At the r2SCAN+rVV10 level, MoB₂(101̄4) grown on ZnSe(110) shows a shortest film–substrate distance of 2.07 Å and an interface dipole potential of 0.385 eV.
At the r2SCAN+rVV10 level, Fd-3m MgCu2(100) on Fm-3m MgO(100) shows a shortest film–substrate distance of 2.17 Å and an interface dipole potential of 1.95 eV.